Calculated properties

RPBE//r2SCAN+rVV10 gives the reaction N-H* + AlH3(NMe3) → N-AlH2(NMe3)* + H2 (first ligand exchange) on β-Si$_{3}$N$_{4}$(0001) with NH$_{2}$ at 6.0 × 10¹⁴ cm⁻² and NH at 6.0 × 10¹⁴ cm⁻² (cell area 1.50 nm²) (remark: r2SCAN+rVV10 missed its lab check on barriers) an energy barrier relative to the adsorbed reactants of 1.43 eV, a ΔE$_{TS}$ (vs. separated reactants) of 1.31 eV and a reverse activation energy relative to the adsorbed products of 1.55 eV. DFT (r2SCAN) gives a $\mathrm{Zn_{Al}}$-$\mathrm{H_{i}}$ pair in α-alumina (μ$_{tot}$(q = +1) = 1 μB, μ$_{tot}$(q = 0) = 0 μB) (remark: such energies were too low in their lab check) a vertical photoluminescence energy for electron capture at charge +1 of 6.20 eV and a vertical photoionisation energy for hole release from charge state +1 of 0.95 eV. r2SCAN+rVV10//rev-vdW-DF2 gives CCCHCHCC(a) → CHCHCC(a) + C2(a), Ti$_{5}$Si$_{3}$(0001), Si/Ti termination (remark: the same calculation in rev-vdW-DF2 missed its lab check; run without spin, with rev-vdW-DF2's change with spin added; the program warned about an electronic state) a barrier height from the adsorbed reactant to the transition state of 1.16 eV. a mean-field microkinetic model on optB88-vdW//rev-vdW-DF2 (worse than guessing on published processes) gives thermal ALD of NiSi on Ni/Si-terminated NiSi(010) (axes b < a < c) from Ni(CO)$_{4}$, then SiHCl$_{3}$, then H$_{2}$ (doses: 10 Pa for 2 s then 100 Pa for 10 s then 100 Pa for 10 s, with 5 s purges) (remark: this model missed its lab check; growth from the precursor alone may be false; the model has no sink for the precursor's carbon, so any that stays limits growth; saturation is unsure, as dense layers rebuild the surface; unlimited, CVD-like growth from an endless supply of gas, off the film's composition, with solid C favoured) a net areal density of Ni atoms added per cycle at 200 °C of 200 atoms/nm², a net areal density of Si atoms added per cycle at 200 °C of 0.21 atoms/nm², a net areal density of Ni atoms added per cycle at 300 °C of 2500 atoms/nm², a net areal density of Si atoms added per cycle at 300 °C of 0.56 atoms/nm², a net areal density of Ni atoms added per cycle at 400 °C of 20000 atoms/nm² and a net areal density of Si atoms added per cycle at 400 °C of 2.5 atoms/nm². CCSD(T)//ωB97X-D3(BJ) predicts that the gas-phase DI channel e⁻ + SeH(NiPr$_{2}$) → 2e⁻ + Se(NiPr$_{2}$)⁺ + H (remark: not checked against measurements) has a thermochemical reaction threshold ΔE(0 K) of 9.81 eV. r2SCAN with HSE06 band edges gives $\mathrm{Mo_{i}}$ in ordered Sc$_{0.125}$Al$_{0.875}$N (Cm, No. 8) (ordered phase of the alloy, optimal growth conditions for incorporation, Mo chemical potential 0 eV relative to its elemental reference) (remark: a lower state may be missing; not checked against measurements) a formation energy at the VBM for charge state -1 of 13.66 eV and a formation energy at the VBM for charge state -3 of 24.08 eV. r2SCAN on HSE06 geometries predicts that a $\mathrm{Sb_{Ge}}$-$\mathrm{V_{Ge}}$ pair in rutile germanium dioxide (charge -2, spin 1/2, about C1 symmetry, nucleus: Ge with 6 O at 1.87 to 1.94 Å, 3.27 Å from the atom with the most spin) has a ⁷³Ge quadrupolar coupling constant of 16.4 MHz and a net unpaired spin inside the atomic Voronoi polyhedron of -0.001 electrons. DFT (r2SCAN) gives an O atom (bonded to 2 In and 2 Ga; to 1 In and 2 Ga without the defect; 2.95 Å from the defect) at interstitial H (charge -1; as a hydroxyl; nearest metals In at 2.6 Å, Ga at 2.8 Å, In at 2.9 Å, Ga at 3.0 Å and In at 3.1 Å) in In-Ga-Zn oxide (amorphous, 2:3:1 metal atomic ratio) (remark: such values missed their lab check; a learned potential made the glass; metals trap two of the electrons, and in HSE06 such forms are almost never as stable as charge +1; includes a lasting rearrangement of the glass) an oxygen-17 quadrupolar coupling C_Q of 3.12 MHz and a quadrupolar asymmetry parameter η$_{Q}$ of 0.40. r2SCAN+rVV10 gives the As_2O≡Ga• defect near the interface of Al$_{2}$O$_{3}$ on cation-ended In$_{0.5}$Ga$_{0.5}$As(001) (0.5 Å into the In0.5Ga0.5As from interface 1, the upper cation-terminated (001) face of In0.5Ga0.5As against Al2O3, total charge 0, reaction: among the atoms of Ga• + NH3, a step that breaks N-H and forms Ga-H and Al-O) (remark: one path at one site in one model; a more direct path may be much lower; not checked against measurements) an E$_{a}$ (forward) of 1.58 eV. RPBE//rev-vdW-DF2 gives Al(C2H5)2(EtCp) adsorbed on Al-terminated NiAl(100) (remark: the same calculation in rev-vdW-DF2 missed its lab check on binding energies; an adsorbate's ring lies on the surface, and has nearly left its metal; some starts fell apart, so it may be short-lived) an adsorption free energy in the harmonic approximation at 200 °C and 10 Pa of 0.65 eV, an adsorption free energy in the harmonic approximation at 300 °C and 10 Pa of 1.00 eV and an adsorption free energy in the harmonic approximation at 400 °C and 10 Pa of 1.33 eV. collision-limit rate theory on r2SCAN-D4//ωB97X-D3(BJ) predicts that the gas-phase protolysis TaH3I2 + H2 → TaH4I + HI (remark: the same calculation in ωB97M-V missed its lab check on rates; no saddle was found, and the real rate may be far lower) has an upper bound on log10 k$_{HPL}$ at 100 °C (k in cm³/molecule/s) of -34.7, an upper bound on log10 k$_{HPL}$ at 200 °C (k in cm³/molecule/s) of -29.1, an upper bound on log10 k$_{HPL}$ at 300 °C (k in cm³/molecule/s) of -25.4 and an upper bound on log10 k$_{HPL}$ at 400 °C (k in cm³/molecule/s) of -22.8. r2SCAN ΔSCF on r2SCAN+rVV10 geometries predicts that a surface O atom (bonded to H and Ti, and to Mo of the adsorbate; 0.4 Å above the adsorbate-free surface's top heavy atom) beside the adsorbed product of the step O-H* + MoO2Cl2 → O-MoO2Cl* + HCl on hydroxylated anatase TiO$_{2}$(001) at a terminal OH coverage of 4.7 nm⁻² (surface concentration Γ = 0.78 nm⁻²) (remark: its lab check passed, but had no case like this; the real surface's full reconstruction is left out; the product may have lower forms) has an O 1s binding energy (referenced to the vacuum level of the adsorbate-free surface, calibrated to one measured line) of 537.52 eV, an O 1s core-level shift with respect to the substrate line of 1.86 eV, an O 1s core-level shift excluding final-state screening, relative to the same line of the substrate of 0.52 eV and a final-state contribution to the O 1s core-level shift relative to the substrate peak of 1.34 eV. r2SCAN ΔSCF gives an O atom (neighbours Ga at 1.83 Å (which has 4 O), Zn at 1.92 Å (4 O), In at 2.09 Å (6 O)) in amorphous In-Ga-Zn oxide (In:Ga:Zn = 1:1:4) (defect-free, quenched sample 6) (remark: not checked against measurements; a learned potential made the glass) a ΔE$_{B}$(O 1s) with respect to the pristine-film O average of 0.40 eV. a mean-field microkinetic model on optB88-vdW//rev-vdW-DF2 (worse than guessing on published processes) predicts that thermal ALD of Ni2Al3 on Al-terminated Ni2Al3(10-11) from NiCp2, then Al(N(CH3)2)3, then H2 (doses: 10 Pa for 2 s then 100 Pa for 10 s then 100 Pa for 10 s, with 5 s purges) (remark: this model missed its lab check; the model has no sink for the precursor's carbon, so any that stays limits growth; saturation is unsure, as dense layers rebuild the surface; the cycles deposit an excess of the co-reactant's metal, with solid C favoured; not yet steady) has a net areal density of Al atoms added per cycle at 400 °C of 3.1 atoms/nm² and a net areal density of Ni atoms added per cycle at 400 °C of 0.00 atoms/nm². r2SCAN+rVV10 gives a surface Ti atom (bonded to 9 Ti, and to O of the adsorbate; level with the adsorbate-free surface's top heavy atom) beside reacted iPrOH (split into C3H7O (on Ti) and H (on Ti)) on bare (0001)-oriented titanium surface (surface concentration Γ = 0.84 nm⁻²) (remark: other products may be lower) a shortest Ti–Ti bond length of 2.77 Å, a largest bond length d(Ti–Ti) of 2.97 Å and a titanium–oxygen bond distance to the adsorbate of 2.00 Å. optB88-vdW//rev-vdW-DF2 gives the reaction TiCpCl3(g) + 1/2 H2(g) + NH3(g) → TiN(s) + CpH(g) + 3 HCl(g) (remark: this method missed its lab check, putting depositions too far uphill) a reaction energy (electronic) of 1.98 eV, a Gibbs free energy of reaction at 200 °C and 1 bar partial pressure of each gas of 0.82 eV, a Gibbs free energy of reaction at 300 °C and 1 bar partial pressure of each gas of 0.64 eV and a Gibbs free energy of reaction at 400 °C and 1 bar partial pressure of each gas of 0.45 eV. RPBE//rev-vdW-DF2 gives Ru(CO)$_{4}$ on the (0001) surface of ruthenium precovered with 7.9 CO species per nm² (supercell area of 1.02 nm²) (remark: the same calculation in rev-vdW-DF2 missed its lab check on clean surfaces; a ligand is bound by another atom than usual) an energy of adsorption (negative = exothermic) of -0.32 eV. ωB97M-V//ωB97X-D3(BJ) gives the gas-phase dissociative ionization e⁻ + Hf(NMe2)3(OSiH3) → Hf(NMe2)2(OSiH3)⁺ + NMe2 + 2 e⁻ (remark: not checked against measurements) a thermochemical reaction threshold ΔE(0 K) of 9.78 eV. TASK predicts that the N_Si–H complex near the Si(001)/Si$_{4}$O$_{5}$N$_{2}$ interface (at a depth of 2.1 Å in the Si from interface 1) (remark: one site in one model; one charge is only metastable; the passivant doesn't stay bonded at the defect; includes a wider rearrangement of the stack; its depth differs with its charge; the same calculation in HSE06 missed its lab check) has a +2/+1 CTL with respect to the VBM of Si of -0.36 eV, a +2/0 CTL with respect to the VBM of Si of -0.74 eV and a 0/-2 CTL with respect to the VBM of Si of 1.97 eV. PBEsol at r2SCAN's lattice predicts that As on Ga's site next to Be on Ga's site in zinc-blende GaAs (F-43m) (charge 0, Cs symmetry) has a ⟨d(Be–As)⟩ (defect Be, 4 neighbors, 64-site cell, 1 k-point) of 2.271 Å. HSE06 on r2SCAN geometries gives a Zn atom (bonded to 4 O; 3.41 Å from the defect) at an O vacancy (charge +2; the missing O was bonded to 2 Ga and 1 Zn; nearest metals Zn at 2.2 Å, Ga at 2.9 Å, Ga at 3.4 Å, Ga at 3.4 Å and Zn at 3.4 Å) in amorphous GaZnO_x (Ga/Zn = 2/1) (remark: such values missed their lab check; a learned potential made the glass; includes a lasting rearrangement of the glass) a ⁶⁷Zn NMR quadrupolar coupling parameter C_Q of 22.7 MHz. DD-r2SCAN predicts that a $\mathrm{Sc_{Mg}}$-$\mathrm{V_{Mg}}$ pair in MgO (magnesium oxide) (most stable configuration of each charge state) (remark: not checked against measurements) has a V$_{rel}$ (q = 0) of 5.4 Å³. DFT (r2SCAN) predicts that an O atom (neighbours Ga at 1.86 Å (which has 5 O), Zn at 2.05 Å (4 O), In at 2.14 Å (5 O), In at 2.30 Å (6 O); 2.92 Å from the defect) at an O vacancy holding two H (charge 0; as two H on metals; the missing O was bonded to 2 In and 2 Ga; nearest metals Ga at 1.6 Å, Ga at 1.9 Å, In at 2.9 Å, In at 3.4 Å and In at 3.5 Å) in In-Ga-Zn oxide (amorphous, 3:2:1 metal atomic ratio) (remark: not checked against measurements; a learned potential made the glass; includes a lasting rearrangement of the glass; with the core hole its sign may differ) has a ΔE$_{B}$(O 1s, initial state) with respect to the pristine-film O average of 0.99 eV and an O 1s BE shift (initial state only, same atom, defective minus pristine) of 0.99 eV. HSE06 on r2SCAN geometries predicts that ZnO:V (P63mc, [V] = 1.2×10²¹ cm⁻³, 2.78% of Zn sites) (periodically doped with neutral impurities, r2SCAN cell parameters from before doping, excluding SOC) (remark: not checked against measurements) has a centroid of the majority-spin V d resonance in the conduction band, measured from the valence band maximum of 5.20 eV, a lower edge of the majority-spin V d band in the conduction band relative to the VBM of 4.99 eV, an E$_{top}$(majority-spin V d, CB) − E$_{VBM}$ of 5.41 eV, a filling of the majority-spin vanadium d level in the conduction band of 0.0 % and a percentage of the majority-spin V d level in the conduction band residing on V of 60 %.